DFT results

crystal & space group & case & method & remark & result \\
\hline
rhombohedral Sc₂GaAl₂N₅ & R3m, rhombohedral & neutral Sc monovacancy (site 2 of 2), simulation box of 40 atoms & optB88-vdW & doubtful & net μ_spin per cell 0.966 μB \\
Zr3PtPd2Zn3 & P-62m & (10-10) surface, 6.2 Å film & PBEsol & - & D(E) averaged from about 0.2 eV below to about 0.2 eV above EF 1.135 states/eV per atom \\
infinite-layer CaCuO₂ & - & Zr at the Ca position, 1 out of 8 & PBEsol & doubtful & substitution energy -1.85 eV \\
monoclinic Ag₂Ga₂Se₃Po & C2, monoclinic & Cl at the Se position (site 1 of 2), 1 out of 12 & r²SCAN & - & a 13.04 Å; lattice parameter b 6.031 Å; c lattice constant 6.268 Å; mean dopant–neighbour distance over the 4 closest atoms 2.805 Å; relative change in volume per atom 1.654 % \\
(100) tetragonal SrTiN₂ surface & P4/nmm, tetragonal & thickness t = 13.5 Å & vdW-DF3-opt2 & - & EA 2.50 eV \\
Lu2TiO5 & Cmcm & (001) surface, 15.4 Å film & SCAN+rVV10 & doubtful: it includes the strain energy of another functional's geometry & surface energy γ 1.69 J m-2 \\
monoclinic SiSSe & P2₁/c, monoclinic & nanosheet, 1 layer thick & HISS & - & computed direct band gap 4.527 eV \\
(100) triclinic CsVSSe₂ surface & P1̄, triclinic & thickness t = 10.9 Å & SOGGA & - & magnetization M 0.11 μB per atom \\
AlB2-type YB2 & P6/mmm & W substituting for Y, 1 in 18 & PBEsol & doubtful & substitution energy 0.32 eV \\
(112̄0) rhombohedral NaCrSe₂ surface & R3m, rhombohedral & thickness t = 9.3 Å & LDA & doubtful: it includes the strain energy of another functional's geometry & surface energy γ 0.84 J m-2 \\
(110) tetragonal TiRu₃RhAl₃ surface & P4mm, tetragonal & thickness t = 4.2 Å & HSE06 & doubtful: it includes the strain energy of another functional's geometry & surface energy γ 2.60 J m-2 \\
(112̄0) rhombohedral Co₂NiAl₄ surface & R3m, rhombohedral & thickness t = 5.4 Å & r²SCAN & - & D(E) averaged from about 0.2 eV below to about 0.2 eV above EF 0.454 states/eV per atom; spin polarisation near the Fermi level -7.00 %; largest atomic spin magnetic moment 1.743 μB \\
monoclinic Nb₂ZrVB₃ & Cm, monoclinic & - & PBEsol & - & D(E) averaged from about 0.4 eV below to about 0.4 eV above EF 0.506 states/eV per atom; Voigt–Reuss–Hill shear modulus 98.50 GPa; E_Hill 249.4 GPa; ω_max(Γ) of the simulation cell 675.5 cm-1; alloy formation enthalpy from the C2/m parent compounds Nb₂V₂B₃ and Nb₂Zr₂B₃ 45.86 meV per atom; isotropic Poisson ratio (VRH) 0.266 \\
monoclinic KGeF₃ & P2₁/m, monoclinic & neutral interstitial K, 30-atom host supercell, chemical potentials taken from the elemental phases & SevenNet-l3i5+D3(BJ) (machine-learned potential) & - & energy of formation -0.93 eV \\
Sc2CoSiGe & C2/m & - & PBEsol & - & D(E) averaged from about 0.4 eV below to about 0.4 eV above EF 0.653 states/eV per atom \\
monoclinic VAl₂Cl₈ & C2/c, monoclinic & neutral Al monovacancy, simulation box of 44 atoms & r2SCAN+D3(BJ) & - & computed largest energy gap near the Fermi level 0.797 eV; computed occupied-unoccupied gap 0.170 eV \\
tetragonal V₂Pd₃ & I4/mmm, tetragonal & Pt at the Pd position (next to 4 Pd and 8 V), 1 out of 15 & r2SCAN+rVV10 & doubtful: it includes the strain energy of another functional's geometry & substitution energy -0.91 eV \\
tetragonal ZrOS & P4/nmm, tetragonal & neutral Zr monovacancy, 24-atom host supercell, chemical potentials taken from the elemental phases & PBEsol & - & energy of formation 10.45 eV \\
tetragonal Rh₂Cu₃Ni₃Pd₄ & I4/mmm, tetragonal & - & PET-OMat-S (machine-learned potential) & - & Voigt–Reuss–Hill shear modulus 63.12 GPa; E_Hill 168.5 GPa; ω_max(Γ) of the simulation cell 242.4 cm-1; alloy formation enthalpy from the P4/mmm parent compounds RhNi₃Pd₂ and RhCu₃Pd₂ 2.844 meV per atom; isotropic Poisson ratio (VRH) 0.335; polycrystalline longitudinal sound velocity 4.931 km s⁻¹ \\
Sr2In3 & Fdd2 & (100) surface, 8.5 Å film & r²SCAN & - & workfunction 2.87 eV \\
(110) tetragonal Zr₄TiN₅ surface & I4/m, tetragonal & thickness t = 5.0 Å & HSE03 & - & workfunction 2.50 eV \\
monoclinic LaIn₂BiSe₄ & P2/m, monoclinic & - & HSE06 & - & volume 30.6 Å³ per atom \\
tetragonal Pb₂FeNbO₆ & I4/mmm, tetragonal & Sn at the Pb position, 1 out of 6 & HSE06 & not the ground state & net μ_spin per cell 15 μB; largest atomic spin magnetic moment 4.186 μB \\
cubic Ta₃NbMo₄ & Im3̄m, cubic & - & r²SCAN & - & D_calc 12.72 g/cm^3; avg. NN distance rNN 2.785 Å; a 6.432 Å; mean bond length at the Mo site for 8-fold coordination 2.785 Å; mean bond length at the Nb site for 8-fold coordination 2.785 Å \\
Y3RuIn3Ge2 & P-62m & - & MS0 & - & D(E) averaged from about 0.2 eV below to about 0.2 eV above EF 0.318 states/eV per atom \\
Ba2LaRuO6 & R-3 & neutral O vacancy, 30-atom cell, from the pure elements & r²SCAN & not the ground state & energy of formation 4.34 eV \\
triclinic Cu₂CdSnSe₃Te & P1, triclinic & - & r²SCAN & - & computed occupied-unoccupied gap 0.000 eV \\
rhombohedral LaIrAs₂ & R3̄m, rhombohedral & - & PET-OMat-S (machine-learned potential) & without LO-TO splitting & highest optical phonon frequency at Γ 207 cm-1 \\
Si2GeSn & P-4m2 & Sb substituting for Sn, 1 in 8 & PBEsol & - & computed occupied-unoccupied gap 0.000 eV \\
Sn2SbTeSe3 & C2 & - & SevenNet-0 (machine-learned potential) & - & formation enthalpy -0.31 eV/atom \\
Mg3CdZn2O6 & C222 & - & HSE06 & - & computed largest energy gap near the Fermi level 3.189 eV; computed occupied-unoccupied gap 3.189 eV \\
(110) cubic ScRhCuAl surface & F4̄3m, cubic & thickness t = 6.5 Å & HSE06 & - & workfunction 4.03 eV \\